amorphous GeSe network, one N2 molecule, at one cell's bottleneck, in a ring of 11 Ge and 5 Se atoms, centred 1.8 Å from the nearest atom of the undisturbed glass, closest contact N to Se 2.88 Å / r2SCAN+rVV10 (remark: a learned potential made the glass; the top is approximate, as no saddle converged) / jump length across the barrier 4.6 Å / max. net displacement of a matrix atom in the diffusion jump 0.8 Å / migration energy E_m for that individual jump from its shallower side, computed with coarser settings 0.43 eV / energy barrier for that single jump from its lower-energy side at coarser settings 1.13 eV
amorphous TiSi2O6 network, one N2 molecule, at one cell's bottleneck, in a ring of 3 Ti, 4 Si and 7 O atoms, centred 2.21 Å from the nearest atom of the undisturbed glass, closest contact N to O 2.49 Å / r2SCAN+rVV10 (remark: a learned potential made the glass) / jump length across the barrier 6.2 Å / max. net displacement of a matrix atom in the diffusion jump 0.7 Å / migration energy E_m for that individual jump from its shallower side, computed with coarser settings 0.82 eV / energy barrier for that single jump from its lower-energy side at coarser settings 0.95 eV
amorphous ZrSiO4 network, one triplet O2 molecule, at one cell's bottleneck, in a ring of 2 Zr, 3 Si and 5 O atoms, centred 1.89 Å from the nearest atom of the undisturbed glass, closest contact O to O 2.21 Å / r2SCAN+rVV10 (remark: a learned potential made the glass; the search can miss sites where the gas takes an electron or reacts) / jump length across the barrier 2.5 Å / max. net displacement of a matrix atom in the diffusion jump 0.8 Å / migration energy E_m for that individual jump from its shallower side, computed with coarser settings 0.09 eV / energy barrier for that single jump from its lower-energy side at coarser settings 0.65 eV
amorphous CaMgSi2O6, one N2 molecule, at one cell's bottleneck, in a ring of 2 Mg, 4 Si and 6 O atoms, centred 1.74 Å from the nearest atom of the undisturbed glass, closest contact N to Mg 2.38 Å / r2SCAN+rVV10 (remark: a learned potential made the glass; bonds of the glass change) / jump length across the barrier 2.0 Å / max. net displacement of a matrix atom in the diffusion jump 0.8 Å / migration energy E_m for that individual jump from its shallower side, computed with coarser settings 0.14 eV / energy barrier for that single jump from its lower-energy side at coarser settings 0.16 eV